Calculated properties

With HSE06, we obtain for an O vacancy with added N near the interface of amorphous SiO2 on amorphous InGaZnO4 (2.2 Å into the amorphous InGaZnO4 from interface 1) (remark: one site in one model) a total spin moment in charge state 0 of 1 μB, a shortest interatomic distance from the N atom to a bonded neighbour, Ga, charge state 0 of 1.911 Å, an IAO atomic charge of N for the defect in charge state 0 of -0.66 e and a largest Hirshfeld-projected spin on any one atom, an N atom, charge state 0 of 0.81 μB.